DFT results

Formula  Symmetry  Functional  Result
Mo₂BC  Cmcm  PBE+D3  V/N 10.2 Å³/atom
KCN  Pmmn  HSEsol  calculated minimum direct energy gap 7.07 eV